First-principles data

Q: What does vdW-DF-cx give for Tl4Sb4TeS7 (P1)?
A: The formation enthalpy is -0.30 eV per atom.

Q: What does r2SCAN+rVV10 give for Mg2Al2Se5 (P-3m1)?
A: The formation enthalpy is -1.21 eV per atom.

Task: estimate the DFT-r2SCAN result for GdIn3O6 (I212121).
Answer: atomic volume 13.8 Å³ per atom

Q: What does DFT-r2SCAN give for B6LiNa5O12 (C2)?
A: The bulk modulus B0 is 160 GPa.

Q: What does r2SCAN+U+rVV10 give for CrF7Mo (P-1)?
A: The theoretical Eg is 1.93 eV.

Q: What does DFT-r2SCAN give for Au3BiCs2Sn (R3m)?
A: The density is 7.30 g cm⁻³, the decomposition energy ΔEd (compound minus competing phases) is 110 meV per atom, the cohesive energy per atom is 2.73 eV per atom and the Fermi-level density of states is 0.25 per eV per atom.

Q: What does r2SCAN+rVV10 give for Li3Bi (P63/mmc)?
A: The density is 4.58 g cm⁻³ and the cohesive energy per atom is 2.47 eV per atom.
Experiment gives Li3Bi (cubic, Fm-3m) a density of 5.03 g/cm³ (X-ray).

Q: What does DFT-r2SCAN give for Be36C28Mg2Ta8V (P4/mmm)?
A: The density is 6.10 g cm⁻³, the decomposition energy ΔEd (compound minus competing phases) is 30 meV per atom, the cohesive energy per atom is 5.96 eV per atom and the Fermi-level density of states is 0.09 per eV per atom.

Task: estimate the r2SCAN+rVV10 result for the (10-1) surface of Fe3CrC2O4F12 (Cm).
Answer: specific surface energy 0.57 J m-2

Q: What does DFT-r2SCAN give for In2N5Ti4 (R-3m)?
A: The density is 6.06 g cm⁻³, the cohesive energy per atom is 5.72 eV per atom and the Fermi-level density of states is 0.286 per eV per atom.

Q: What does r2SCAN+rVV10 give for PtSn3O5 (P-3m1)?
A: The formation enthalpy is -1.41 eV per atom.

Q: What does DFT-HSE06 give for Cs4InNaSn3 (Cc)?
A: The theoretical Eg is 1.03 eV.

Q: What does r2SCAN+U give for Cu3NiO5 (P-1)?
A: The largest site-resolved magnetic moment is 1.56 μB and the lowest energy among non-FM spin configurations, referenced to FM is -7 meV per magnetic atom.

Q: What does PBEsol+DMFT at 600 K with a fixed double counting, paramagnetic give for Fe4Ni2Y9 (P-1) (double counting: fixed, bands: pbesol, kelvin: 600)?
A: The paramagnetic DMFT band gap is 0.0 eV, the DMFT mass enhancement 1/Z is 1.85, the DMFT-calculated electronic heat capacity coefficient per f.u. is 100.1 mJ/(mol K²), the largest PM-state long-lived site magnetic moment along one axis calculated with DMFT is 1.21 μB and the largest equal-time local moment ⟨m_z²⟩^(1/2) from dynamical mean-field theory (DMFT) is 2.12 μB.

Task: estimate the r2SCAN+U+rVV10 result for CoO6SnY2 (P31m).
Answer: formation enthalpy -2.70 eV per atom

Q: What does diffusion Monte Carlo on cohesion (with LDA's fixed nodes, against r2SCAN+rVV10) give for antiperovskite Mg3NSb?
A: The diffusion Monte Carlo correction to the cohesive energy is -0.29 eV per atom.

Task: estimate the r2SCAN with independent particles and HSE06's gap result for Al4Be15O21 (Cm) (gap: HSE06, wavelength: 150, thickness: 500).
Answer: spread of the absorption onset energy E_onset between polarisations 0.02 eV, α at λ = 150 nm 0.00 per μm, photovoltaic efficiency limit for an absorber thickness of 500 nm 0.0 %, IPA optical dielectric constant 2.82 and Abbe's number 102.9

Task: estimate the DFT-r2SCAN result for CGa2 (P21/m).
Answer: magnetic moment per atom 0.00 μB per atom

Task: estimate the DFT-HSE06 result for Y3ScP4 (R3m).
Answer: theoretical smallest valence-to-conduction band separation at the same k-point 0.64 eV

Task: estimate the r2SCAN+U result for CuO3Ru (Im-3).
Answer: formation enthalpy -1.01 eV per atom

Q: What does r2SCAN+rVV10 give for CoTiW2S6 (Cmcm)?
A: The largest site-resolved magnetic moment is 1.92 μB, the saturation magnetization is 0.00 T, the magnitude of the spin polarisation of the Fermi-level density of states is 0.00 % and the lowest energy among non-FM spin configurations, referenced to FM is -89 meV per magnetic atom.

Task: estimate the DFT-r2SCAN result for Ga2Mn2Zr (I4/mmm).
Answer: magnetic moment per atom 0.00 μB per atom

Q: What does DFT-r2SCAN give for MgN2V (P63/mmc) (NSP calculation)?
A: The atomic volume is 9.0 Å³ per atom.

Q: What does DFT-r2SCAN give for LaFe5P3 (P4mm)?
A: The bulk modulus B0 is 100 GPa.